When C14H8N2 (P21) (at 1.5 GPa) is calculated with rVV10 (remark: doubtful: two programs disagree under rVV10), the conduction-band effective mass is 2.15 mₑ.
When C22H10Cl4N2 (P-1, triclinic) (at 2 GPa) is calculated with r2SCAN+rVV10, the conduction-band effective mass is 1.48 mₑ.
We ran DFT-PBEsol on KClF6 (R-3m, rhombohedral) (+1.6% biaxial strain in the (11-20) plane) (remark: doubtful: two programs disagree under PBEsol) and found that its conduction-band effective mass is 1.95 mₑ.
We ran DFT-r2SCAN on Ca2TeF2 (P-3m1, trigonal) and found that its conduction-band effective mass is 0.55 mₑ.
When tetragonal rutile tin dioxide (-2.25% biaxial strain in the (100) plane, other dimensions held) is calculated with DFT-PBEsol, the conduction-band effective mass is 0.22 mₑ. In experiments on unstrained SnO2 (P42/mnm), the electron mass is 0.3 m_e (density-of-states).
We ran DFT-r2SCAN on Fr3CuAg2Bi2 (C2/m) and found that its conduction-band effective mass is 0.19 mₑ.
When C20H20S2 (P-1) is calculated with r2SCAN+D3(BJ) (remark: doubtful: two programs disagree under rVV10), the conduction-band effective mass is 2.33 mₑ.
We ran DFT-r2SCAN on Al4ZrHfO10 (Amm2, orthorhombic) and found that its conduction-band effective mass is 1.61 mₑ.